DFT results

[PBEsol on r2SCAN geometries] an extra P atom in amorphous Hf41Si11N48, relaxed from the largest voids, mean over sites (remark: not checked against measurements; a learned potential made the glass): insertion energy relative to bulk P = -0.78 eV
[RPBE on r2SCAN geometries] cubic AlOs (space group Pm-3m, cubic), Ti replacing Os (Ti_Os), rich limits set by the pure elements or spontaneous vacancies, ignoring other compounds (remark: not checked against measurements): solution energy of Ti under Os-rich conditions, relative to bulk Ti = -0.21 eV, solution energy of Ti under Al-rich conditions, relative to bulk Ti = -0.94 eV
[optB86b-vdW on r2SCAN geometries] orthorhombic IrSi (space group Pnma, orthorhombic), vanadium replacing Si, rich limits set by the pure elements or spontaneous vacancies, ignoring other compounds (remark: not checked against measurements): solution energy of V under Ir-rich conditions, relative to bulk V = -0.04 eV, solution energy of V under Si-rich conditions, relative to bulk V = 1.25 eV
[r2SCAN] cubic AlSc (space group Pm-3m, cubic), S trapped at a vacancy of Al, S next to 1 Al and 4 Sc, including the vacancy's formation, S taken from H2S with release of H2, removed Al referred to the pure element (remark: not checked against measurements): solution energy without ZPE correction = -0.26 eV, ZPE-corrected solution energy = -0.34 eV
[r2SCAN] interstitial W in amorphous Ru50Ti50, relaxed from the largest voids, mean over sites (remark: not checked against measurements; a learned potential made the glass): insertion energy relative to bulk W = 1.09 eV, solution energy at the saddle point of the lowest-barrier hop, relative to bulk W = 2.13 eV
[optB86b-vdW on r2SCAN geometries] tetragonal MoSi2 (space group I4/mmm, tetragonal), vanadium interstitial (remark: not checked against measurements; may not be converged with the cell's size): heat of solution of V from bulk vanadium = 5.61 eV
[PBEsol on r2SCAN geometries] hexagonal Si2Ta (space group P6222, hexagonal), K replacing Ta (K_Ta), rich limits set by the pure elements or spontaneous vacancies, ignoring other compounds (remark: not checked against measurements): solution energy of K under Ta-rich conditions, relative to bulk K = 6.59 eV, solution energy of K under Si-rich conditions, relative to bulk K = 4.85 eV
[PBEsol on rescaled r2SCAN geometries] cubic CTa (space group Fm-3m, cubic), S interstitial (S_i), most stable site, S takes a site of C and pushes that atom out, S next to 1 C and 6 Ta, host C displaced off the lattice sites, S taken from H2S with release of H2 (remark: not checked against measurements; the small cell strains the interstitial, raising its energy): solution energy without ZPE correction = 7.20 eV, energy of solution corrected for zero-point vibrations using r2SCAN frequencies = 7.14 eV